AlZnLa (space group Pnma), (110) surface plane, 7.9 Å film by HISS => work function Φ 3.03 eV
Au2Al (space group Pnma), (001) surface, 13.3 Å film by HSE06 => work function Φ 4.81 eV
SnTiSe4 (space group C2/m), sheet, 2 layers by HSE06+D3(BJ) => work function Φ 6.08 eV
Ni3Ta2 (space group P4/nmm), (100) surface plane, 9.4 Å film by r2SCAN => work function Φ 4.22 eV
LaSc5Al4 (space group P4/mmm), (101) surface, 13.2 Å film by r2SCAN+SOC => work function Φ 3.56 eV
Sn2RhNiLa (space group P4/nmm), (100) surface plane, 8.8 Å film by r2SCAN+rVV10 => work function Φ 4.14 eV
CrV3 (space group Immm), (010) surface plane, 4.1 Å film by r2SCAN => work function Φ 4.70 eV
SnLu2Cl2 (space group P-3m1), sheet, 2 layers by r2SCAN => work function Φ 3.47 eV
InNiCoSb (space group P2_1), (100) surface plane, 14.6 Å film by HSE06 => work function Φ 4.44 eV
TaMgN2 (space group I4_1/amd), (101) surface plane, 7.7 Å film by r2SCAN (remark: doubtful) => work function Φ 2.46 eV
Zn2IrTi (space group F-43m), (110) surface plane, 12.9 Å film by HISS+SOC (remark: doubtful: the cells may differ in a second way, such as a distortion that only some of them made, so their differences needn't come from the stated change) => work function Φ 4.48 eV
AuGeP2 (space group I-42d), (110) surface plane, 9.8 Å film by r2SCAN => work function Φ 5.19 eV